formula, case, functional, remark, reaction energy (final less initial state) [eV]
regular Si-O bond near the interface of an amorphous SiO2 film on β-Ga2O3(-201), "1.7 Å into the amorphous SiO2 from interface 1, total charge 0, reaction: Si-O + HF → Si-F + H-O", HSE06, one path at one site in one model; the bonds that change differ from those named; an end point may not be fully relaxed; the reactants have a lower arrangement; not checked against measurements, -1.03
"threefold-coordinated As with a dangling bond (bonded to one Al, one Ga and one In) near the interface of Al2O3 on As-terminated (001) In0.5Ga0.5As", "1.1 Å into the In0.5Ga0.5As from interface 1, the upper As-terminated (001) face of In0.5Ga0.5As against Al2O3, total charge 0, reaction: As-H + H2O → As-OH + H2", r2SCAN, one path at one site in one model; an end point may not be fully relaxed; may include a change elsewhere in the stack; the path dips below its end; not checked against measurements, 1.18